| Compound | Symmetry | experiment | Theory | Result |
|---|---|---|---|---|
| CsCu3O2 | P-3m1 | - | DFT-r2SCAN | density 4.68 g/cm³; energy above competing phases -16 meV/atom; cohesive energy 3.83 eV/atom |
| TlInS2 | I-4m2 | - | DFT-r2SCAN | density 6.04 g/cm³; energy above competing phases 32 meV/atom; cohesive energy 3.26 eV/atom |
| ilmenite-type TiSnO3 | - | - | DFT-r2SCAN | density 4.43 g/cm³; energy above competing phases 11 meV/atom; cohesive energy 5.84 eV/atom |
| NiTiO3 | P1 | NiTiO3 (hexagonal, R-3): density 5 g/cm³ (298 K) | r²SCAN+U | density 4.96 g/cm³; energy above competing phases 52 meV/atom |
| CdIrTe2Cl | Pca21 | - | r²SCAN+rVV10 | density 8.32 g/cm³; cohesive energy 3.65 eV/atom |
| Na3Mn2Sb3O12 | P1 | - | r²SCAN+U | density 5.05 g/cm³; energy above competing phases 33 meV/atom |
| CaEuS2 | R-3m | - | r²SCAN+rVV10 | density 4.44 g/cm³; energy above competing phases 17 meV/atom; cohesive energy 5.16 eV/atom; states at Fermi level 0.26 per eV per atom |
| Chevrel-phase Mo3Te4 | - | - | r²SCAN+D4 | density 7.35 g/cm³; energy above competing phases -31 meV/atom; states at Fermi level 0.36 per eV per atom |